Simulation summary

With HSE, we obtain for the (112) surface of CaZnF4 in I41/a (ending in F over 2 F, from the bulk band edges) an E_vac − E_CBM of 2.65 eV.
With r²SCAN+rVV10 with HSE06 band edges, we obtain for antimony on the tellurium site (SbTe) in chalcopyrite silver aluminum ditelluride a number of unpaired electrons in the 0 charge state of 1 and a number of unpaired electrons in the -1 charge state of 0.00.
Calculations on Ga on Be's site in KBePO4 in Pna21 with r²SCAN with HSE06 band edges yield a trap level Et − Ev (−/+) of 4.72 eV and a trap depth Ec − Et (−/+) of 2.49 eV.
Calculations on a (001) slab of Bi6 Mg1 O16 S2 in C2, monoclinic (terminated by a half-occupied layer of O, with O beneath, from the bulk band edges) with HSE yield an E_vac − E_CBM of 3.31 eV.
With r²SCAN+rVV10, we obtain for a (011̄2) slab of As2 Cd1 Sn2 in R3̄m, rhombohedral (Sn-terminated, with As beneath) a work function Φ of 4.26 eV.
With HSE, we obtain for a randomly mixed alloy of CuGa(Te₁₋ₓSₓ)₂ (x = 0.104) in I4̄2d, tetragonal an energy gap to the conduction band edge at the zone-boundary point k = (0.5, 0.5, 0) of 1.57 eV and an energy gap to the conduction band edge at the zone-boundary point k = (0, 0, 1) of 1.79 eV.
With r²SCAN, we obtain for a self-trapped electron polaron in Ga3 In1 N4 in Cm, monoclinic (remark: no self-trapped carrier was found) an energy gain upon self-trapping of 0.00 eV.
Calculations on chlorine on the oxygen site (ClO) in orthorhombic perovskite strontium hafnium oxide in Pnma, orthorhombic (site 4c at 0.48 0.25 0.57) with r²SCAN with HSE06 band edges yield a trap level Et − Ev (0/+) of 5.85 eV and a trap depth Ec − Et (0/+) of 0.01 eV.
With HSE, we obtain for the chlorine–vacancy complex (ClS–VS) in 2H-tungsten(IV) sulfide (remark: shallow levels aren't counted) a maximum stable charge of 1 e and a lower limit of the stable charge-state range of -1 e.
Calculations on an oxygen-site vacancy (VO) in Al2 Hf1 O5 in Cmcm, orthorhombic (site 8f at 0 0.31 0.56) with r²SCAN with HSE06 band edges (remark: further charges may be stable) yield a trap level Et − Ev (0/2+) of 5.12 eV and a trap depth Ec − Et (0/2+) of 1.70 eV.
Calculations on a hafnium-site vacancy (VHf) in perovskite calcium hafnium sulfide (in the growth that favours it most) with r²SCAN with HSE06 band edges (remark: further charges may be stable) yield a formation energy (EF = Eg/2) of 2.33 eV.
With HSE, we obtain for a randomly mixed alloy of (SiₓGe₁₋ₓ)₂ON₂ (x = 0.25) in Cmc2₁, orthorhombic a computed energy gap of 4.88 eV.